We ran N12 on monoclinic Co5Ni2 (C2/m, #12) and found that its net magnetization is 1.3 Bohr magnetons per atom.